DFT results

NH2/NH-terminated amorphous Si3N4 (4.3 NH2/nm², 4.3 NH/nm²), reaction [C6H5O]* + Ru(EtCp)2 → EtCp* + [C6H5O]Ru(EtCp) (Ru(EtCp)2 = bis(ethylcyclopentadienyl)ruthenium) at a full inhibitor layer of phenol (bound by phenol → C6H5O* + H*; 1.7 per nm²), less one molecule per cell,, 1.16 nm² slab cell, gas phase at 10 Pa by transition-state theory on HSE06-D3(BJ)//r2SCAN+rVV10 (remark: not checked against measurements; from a constrained structure, not a true saddle; its edge-sharing tetrahedra may be unusually reactive; one patch of a glass that a learned potential made; the final products' energy is unknown; the slab has a lower form; with estimated vibrations) -> log10 of the net rate per site in s⁻¹, ignoring competing reactions (150 °C) -55.9, log10 of the net rate per site in s⁻¹, ignoring competing reactions (250 °C) -44.8, log10 of the net rate per site in s⁻¹, ignoring competing reactions (350 °C) -37.8
Si(110), with one H on each top Si atom, reaction Ru(tmm)(CO)3 → Ru(tmm)(CO)2* + CO (Ru(tmm)(CO)3 = tricarbonyl(trimethylenemethane)ruthenium), 1.25 nm² cell, gas at 10 Pa by transition-state theory on HSE06-D3(BJ)//r2SCAN+rVV10 (remark: r2SCAN+rVV10 missed its lab check on sticking probabilities) -> log10 of the net rate per site in s⁻¹, ignoring competing reactions (150 °C) -16.4, log10 of the net rate per site in s⁻¹, ignoring competing reactions (250 °C) -13.2, log10 of the net rate per site in s⁻¹, ignoring competing reactions (350 °C) -11.0, log10 of the net rate per site in s⁻¹, ignoring competing reactions (450 °C) -9.4